RbS$_2$ in I4/mmm
functional: DFT (r2SCAN)
resistivity times mean free path, ρλ (in the basal plane): 33.16 10⁻¹⁶ Ω m²
resistivity times mean free path, ρλ (along c): 9.705 10⁻¹⁶ Ω m²

NaYSe$_2$ in R$\bar{3}$m, biaxial ε$_∥$ = -1.6%, (0001) plane
functional: PET-OMAD-S (machine-learned potential)
volume: 24 Å³/atom

BeCdSSe in P3m1, biaxial ε$_∥$ = -1.5%, (0001) plane
functional: DFT (PBEsol)
hole mass (harmonic mean over directions): 0.325 m_e
shear modulus (Hill average): 27.01 GPa
Young's modulus (Hill average): 71.51 GPa
elastic constant C11: 92.14 GPa
elastic constant C12: 46.64 GPa

TiMoAlC in P6$_3$mc
functional: DFT (PBEsol)
lowest optical phonon at the zone centre (negative if imaginary): 88.17 cm⁻¹
resistivity from phonons at 300 K (in the basal plane): 18.32 μΩ cm
resistivity from phonons at 300 K (along c): 64.08 μΩ cm
electron-phonon coupling constant λ: 0.301
electrons' mean free path at 300 K: 6.883 nm

tetragonal platinous sulfide
functional: HSEsol
computed smallest direct gap: 1.747 eV
observed: optical gap = 0.8 eV (300 K, direct)

TiAl3-type TaGa$_3$
functional: DFT (PBEsol)
lattice constant a: 3.777 Å
lattice constant c: 8.631 Å
density: 10.52 g/cm³
mean distance to the nearest neighbour: 2.670 Å
observed: a = 3.796, c = 8.704 Å (D022)

NaLi$_2$P in Fm$\bar{3}$m
functional: DFT (r2SCAN)
computed smallest direct gap: 3.004 eV

hexagonal molybdenum monophosphide, uniaxial strain ε = +1.6% along [0001]
functional: DFT (PBEsol)
lattice constant a: 3.190 Å
lattice constant c: 3.223 Å
density: 7.419 g/cm³
mean distance to the nearest neighbour: 2.447 Å
shortest distance from P to its first shell of neighbours: 2.447 Å
longest distance from P to its first shell of neighbours: 2.447 Å
observed: unstrained MoP (P-6m2): density = 7.34 g/cm³; unstrained MoP (hP2, P-6m2): a = 3.23 Å